Calculated properties

Ti4N3 (C2/m) | r2SCAN (remark: metallic, and in good metals electrons carry most of the heat) | bulk over shear modulus: 1.63 | longitudinal sound speed: 9.15 km/s | transverse sound speed: 5.31 km/s | mean sound speed: 5.90 km/s | Debye temperature: 796 K | minimum lattice thermal conductivity: 2.3 W/(m K)
Ca3B2N4 (Pnnm) | HSE06 | calculated band gap: 3.57 eV
BaAlV2O8 (P-3m1) | r2SCAN | magnetisation: 0.065 T | spin polarisation at Fermi level: -99 %
Cs3TlIn2I6 (C2/m) | r²SCAN+rVV10 | calculated least direct gap: 2.71 eV | calculated band gap with spin-orbit coupling: 2.58 eV
La3Pt2Ge4 (C2/m) | r2SCAN | formation energy: -1.03 eV/atom
ScNiPdGa (F-43m) | r2SCAN | mean Bader basin volume (Sc): 9.8 Å³ | mean Bader basin volume (Ni): 15.2 Å³ | mean Bader basin volume (Pd): 19.2 Å³ | mean Bader basin volume (Ga): 14.7 Å³
rutile-type CaBr2 | r²SCAN+rVV10 | density: 3.35 g/cm³ [observed: CaBr2 (Pnnm): density 3.35 g/cm³ (298 K)]
AuGaSn (P-1) | r2SCAN | plasma frequency: 5.55 eV | rms Fermi velocity: 9.23 ×10⁵ m/s | resistivity times mean free path: 15.8 ×10⁻¹⁶ Ω m² | lowest plasma frequency: 4.61 eV | highest plasma frequency: 6.25 eV | resistivity times mean free path along best axis: 13.2 ×10⁻¹⁶ Ω m²
MgCr3O(PO4)3 (P2_1/m) | HSE06 | calculated band gap: 3.40 eV
Tl2HgZrCl6 (R3) | r²SCAN+rVV10 | electrons per atom (filled shells, Tl 6s): 2.0 | band centre from the valence band top (filled shells, Tl 6s): -3.05 eV | electrons per atom (filled shells, Tl 6p): 0.8 | electrons per atom (filled shells, Hg 5d): 10 | band centre from the valence band top (filled shells, Hg 5d): -3.92 eV | electrons per atom (filled shells, Zr 4d): 2.4
HfGeAs (P4/nmm) | r2SCAN | absorption of a small sphere in water (400 to 700 nm): 11 μm²/μm³ | absorption of a small sphere in water (700 to 1350 nm): 6.9 μm²/μm³
Ni3RhPd (P-1) | r2SCAN (remark: metallic, and in good metals electrons carry most of the heat) | bulk over shear modulus: 2.41 | longitudinal sound speed: 5.62 km/s | transverse sound speed: 2.91 km/s | mean sound speed: 3.25 km/s | Debye temperature: 420 K | minimum lattice thermal conductivity: 1.2 W/(m K)
K2PbCoCl6 (P-1) | r²SCAN+U+rVV10 | nearest neighbours (Co–Cl): 2.44 Å | nearest neighbours (Pb–Cl): 2.84 Å | nearest neighbours (K–Cl): 3.10 Å
CaLaNi2As2 (P-3m1) | r2SCAN | interband ε2 (3 eV): 7.9 | interband ε2 (5 eV): 6.7
Na4MnO4 (P-1) | r²SCAN+U | electron density of states mass: 2.1 m_e | effective density of conduction states at 300 K: 7.5e+19 per cm³ | distance to the next conduction band of its spin: 0.11 eV | distance to the conduction bottom of the other spin: 1.09 eV | hole mass: 3.3 m_e | hole density of states mass: 3.2 m_e
Ta4Fe3 (P6/mmm) | r2SCAN | mean interband ε2 from 800 to 2500 nm: 52
KNaOsF6 (P312) | r2SCAN | nearest neighbours (Os–F): 1.95 Å | nearest neighbours (Na–F): 2.29 Å | nearest neighbours (K–F): 2.66 Å
Cs3BaPb2Cl9 (P-3m1) | r²SCAN with spin–orbit coupling | valence spin splitting: 0.00 meV | valence spin splitting coefficient α: 0.00 eV Å | conduction spin splitting: 0.00 meV | conduction spin splitting coefficient α: 0.00 eV Å
Sn3Bi3Sb (P-1) | r²SCAN+rVV10 | resistivity times mean free path along worst axis: 13.3 ×10⁻¹⁶ Ω m²
RbAg2Br2Cl (P2_1/m) | r²SCAN+rVV10 | calculated band gap: 2.13 eV
Ac2NHTe (I-4m2) | r2SCAN | electrons per atom (filled shells, H 1s): 1.0 | band centre from the valence band top (filled shells, H 1s): -3.51 eV | electrons per atom (filled shells, Te 5s): 1.6 | band centre from the valence band top (filled shells, Te 5s): -10.24 eV | electrons per atom (filled shells, Te 5p): 4.4 | band centre from the valence band top (filled shells, Te 5p): -1.87 eV
Ag4HfF10 (I4/m) | HSE06 | sizes of the largest moments within atomic spheres (Ag): 0.35 μB | sizes of the largest moments within atomic spheres (F): 0.19 μB
CsNdTe2 (R-3m) | r²SCAN+rVV10 | field gradient Vzz (Cs): -8.94 ×10²¹ V/m² | field gradient's asymmetry (Cs): 0.00 | quadrupole coupling size (Cs): 0.741 MHz | highest NQR line (Cs): 0.159 MHz | field gradient Vzz (Te): -0.28 ×10²¹ V/m² | field gradient's asymmetry (Te): 0.00
C5H7CdCl2N3O3 (P-1) | r²SCAN with spin–orbit coupling | valence spin splitting: 0.00 meV | valence spin splitting coefficient α: 0.00 eV Å | conduction spin splitting: 0.00 meV | conduction spin splitting coefficient α: 0.00 eV Å